* amorphous gallium zinc oxide with an atomic Ga:Zn ratio of 1:1, Zn atom (neighbours O at 1.91, 1.95 and 2.04 Å; H at 1.60 Å; nearest metal Zn at 2.69 Å; 1.6 Å from the defect) at interstitial H (charge -1; as H on metal; nearest metals Zn at 1.6 Å, Zn at 1.7 Å, Ga at 2.8 Å, Ga at 3.3 Å and Zn at 3.4 Å): r2SCAN ΔSCF (remark: not checked against measurements; a learned potential made the glass; usually not the lowest form at this charge; includes a lasting rearrangement of the glass; without the cell's charged background, about 0.2 eV higher per unit of positive charge) core-level Zn 2p binding-energy shift (relative to its element's mean in the defect-free film) 0.09 eV
* In-Ga-Zn oxide (amorphous, 1:3:6 metal atomic ratio), Zn atom (with a share of the trapped electrons; neighbours O at 2.03, 2.06 and 2.07 Å; nearest metal Ga at 2.56 Å; 1.42 Å from the defect) at an O vacancy (charge 0; the missing O was bonded to 1 Ga and 3 Zn; nearest metals Zn at 1.4 Å, Ga at 1.6 Å, Zn at 2.4 Å, Zn at 2.6 Å and Zn at 3.3 Å): HSE06 ΔSCF on r2SCAN geometries (remark: not checked against measurements; a learned potential made the glass; includes a lasting rearrangement of the glass) core-level Zn 2p binding-energy shift (relative to its element's mean in the defect-free film) -0.01 eV
* In-Ga-Zn oxide (amorphous, 1:1:4 metal atomic ratio), Zn atom (neighbours O at 1.92, 1.93, 1.97 and 1.99 Å; nearest metal Zn at 2.90 Å; 2.46 Å from the defect) at interstitial H (charge +1; as a hydroxyl; nearest metals Zn at 2.4 Å, Zn at 2.5 Å, Zn at 2.5 Å, Zn at 2.7 Å and In at 3.2 Å): r2SCAN ΔSCF (remark: not checked against measurements; a learned potential made the glass; without the cell's charged background, about 0.2 eV higher per unit of positive charge) core-level Zn 2p binding-energy shift (relative to its element's mean in the defect-free film) 0.10 eV
* In-Ga-Zn oxide (amorphous, 3:1:1 metal atomic ratio), Zn atom (neighbours O at 1.89, 1.95, 2.02 and 2.06 Å; nearest metal In at 3.03 Å; 2.35 Å from the defect) at interstitial H (charge +1; as a hydroxyl; nearest metals Zn at 2.4 Å, Zn at 2.4 Å, In at 2.7 Å, In at 2.9 Å and Ga at 3.0 Å): HSE06 ΔSCF on r2SCAN geometries (remark: not checked against measurements; a learned potential made the glass; without the cell's charged background, about 0.2 eV higher per unit of positive charge) core-level Zn 2p binding-energy shift (relative to its element's mean in the defect-free film) 0.28 eV
* amorphous In-Ga-Zn oxide (In:Ga:Zn = 1:3:2), Zn atom (neighbours O at 1.91, 2.01 and 2.05 Å; H at 1.64 Å; nearest metal Ga at 3.00 Å; 1.64 Å from the defect) at an O vacancy with one H 2.1 Å away (charge -1; as H on metal; the missing O was bonded to 1 In, 1 Ga and 1 Zn; the metals nearest to the vacant site are Zn at 1.5 Å, Ga at 1.6 Å, In at 2.4 Å, Ga at 3.1 Å and Zn at 3.3 Å): r2SCAN ΔSCF (remark: not checked against measurements; a learned potential made the glass; the structure isn't a minimum in HSE06; metals trap two of the electrons, and in HSE06 such forms are almost never as stable as charge +1; without the cell's charged background, about 0.2 eV higher per unit of positive charge) core-level Zn 2p binding-energy shift (relative to its element's mean in the defect-free film) -0.29 eV
* amorphous In-Ga-Zn oxide (In:Ga:Zn = 3:2:1), Zn atom (with a share of the trapped electrons; neighbours O at 1.94, 2.00 and 2.19 Å; nearest metal Ga at 2.53 Å; 1.48 Å from the defect) at an O vacancy (charge 0; the missing O was bonded to 1 In, 1 Ga and 1 Zn; nearest metals Zn at 1.5 Å, Ga at 1.7 Å, In at 2.5 Å, In at 3.1 Å and Ga at 3.4 Å): r2SCAN ΔSCF (remark: not checked against measurements; a learned potential made the glass) core-level Zn 2p binding-energy shift (relative to its element's mean in the defect-free film) 0.31 eV
* amorphous In-Zn oxide (In:Zn = 1:1), Zn atom (neighbours O at 2.06, 2.07, 2.09 and 2.29 Å; H at 1.74 Å; nearest metal Zn at 2.78 Å; 1.74 Å from the defect) at an O vacancy with one H 2.3 Å away (charge -1; as H on metal; the missing O was bonded to 1 In and 3 Zn; the metals nearest to the vacant site are In at 1.9 Å, Zn at 2.0 Å, Zn at 2.2 Å, Zn at 2.2 Å and In at 3.0 Å): r2SCAN ΔSCF (remark: not checked against measurements; a learned potential made the glass; it may ionize in a larger cell; metals trap two of the electrons, and in HSE06 such forms are almost never as stable as charge +1; without the cell's charged background, about 0.2 eV higher per unit of positive charge) core-level Zn 2p binding-energy shift (relative to its element's mean in the defect-free film) 0.06 eV
* In-Ga-Zn oxide (amorphous, 5:1:6 metal atomic ratio), Zn atom (neighbours O at 1.93, 1.93 and 1.95 Å; H at 1.68 Å; nearest metal In at 3.15 Å; 1.68 Å from the defect) at interstitial H (charge -1; as H on metal; nearest metals Zn at 1.7 Å, In at 1.9 Å, Zn at 2.2 Å, Zn at 3.3 Å and In at 3.5 Å): HSE06 ΔSCF on r2SCAN geometries (remark: not checked against measurements; a learned potential made the glass; usually not the lowest form at this charge; without the cell's charged background, about 0.2 eV higher per unit of positive charge) core-level Zn 2p binding-energy shift (relative to its element's mean in the defect-free film) -0.20 eV
* In-Ga-Zn oxide (amorphous, 5:1:3 metal atomic ratio), Zn atom (neighbours O at 1.93, 1.94 and 1.96 Å; H at 1.70 Å; nearest metal In at 2.96 Å; 1.7 Å from the defect) at interstitial H (charge -1; as H on metal; nearest metals Zn at 1.7 Å, In at 1.9 Å, Zn at 2.5 Å, Ga at 2.9 Å and In at 3.2 Å): LAK ΔSCF on r2SCAN geometries (remark: not checked against measurements; a learned potential made the glass; usually not the lowest form at this charge; without the cell's charged background, about 0.2 eV higher per unit of positive charge) core-level Zn 2p binding-energy shift (relative to its element's mean in the defect-free film) 0.13 eV
* amorphous In-Ga-Zn oxide (In:Ga:Zn = 1:2:1), Zn atom (neighbours O at 1.97, 1.97, 2.03 and 2.07 Å; nearest metal Ga at 2.78 Å; 2.9 Å from the defect) at interstitial H (charge +1; as a hydroxyl; nearest metals Ga at 2.5 Å, Ga at 2.5 Å, Zn at 2.9 Å, In at 3.0 Å and In at 3.9 Å): LAK ΔSCF on r2SCAN geometries (remark: not checked against measurements; a learned potential made the glass; without the cell's charged background, about 0.2 eV higher per unit of positive charge) core-level Zn 2p binding-energy shift (relative to its element's mean in the defect-free film) 0.40 eV
* amorphous Al2O3 film on amorphous InGaZn4O7, Zn atom (bonded to 4 O at 1.90 to 2.03 Å; 2.9 Å from the defect's centre; 5.3 Å into the amorphous InGaZn4O7 from the other interface) at interstitial H (charge +1; 6.9 Å into the amorphous InGaZn4O7 from the interface) in a stack: PBEsol ΔSCF on HSE06 geometries (remark: atoms' shifts narrowly missed their lab check; one small model of the interface; atoms move off their sites) core-level Zn 2p binding-energy shift (relative to the mean line inside the amorphous InGaZn4O7 without the defect) 0.54 eV, initial-state part of the Zn 2p shift (relative to the mean line inside the amorphous InGaZn4O7 without the defect) 0.61 eV, final-state (screening) part of the Zn 2p shift (relative to the mean line inside the amorphous InGaZn4O7 without the defect) -0.07 eV
* amorphous HfO2 on amorphous In3GaZn2O8, Zn atom (bonded to 4 O at 1.89 to 1.98 Å; 3.9 Å from the defect's centre; 0.3 Å into the amorphous In3GaZn2O8 from the interface) at interstitial O (charge 0; 0.4 Å into the amorphous In3GaZn2O8 from the interface) in a stack: PBEsol ΔSCF on HSE06 geometries (remark: atoms' shifts narrowly missed their lab check; one small model of the interface) core-level Zn 2p binding-energy shift (relative to the mean line inside the amorphous In3GaZn2O8 without the defect) 0.00 eV, initial-state part of the Zn 2p shift (relative to the mean line inside the amorphous In3GaZn2O8 without the defect) 0.15 eV, final-state (screening) part of the Zn 2p shift (relative to the mean line inside the amorphous In3GaZn2O8 without the defect) -0.15 eV
* amorphous indium zinc oxide with an atomic In:Zn ratio of 1:3, Zn atom (with a share of the trapped electrons; neighbours O at 1.90 and 2.05 Å; nearest metal Zn at 2.45 Å; 1.75 Å from the defect) at an O vacancy (charge 0; the missing O was bonded to 1 In and 3 Zn; nearest metals Zn at 1.8 Å, Zn at 1.9 Å, In at 2.2 Å, Zn at 2.8 Å and Zn at 3.4 Å): HSE06 ΔSCF on r2SCAN geometries (remark: not checked against measurements; a learned potential made the glass) core-level Zn 2p binding-energy shift (relative to its element's mean in the defect-free film) 0.28 eV